NaLuTe2 [P-3m1, trigonal] / r2SCAN / volume: 30.9 Å³ per atom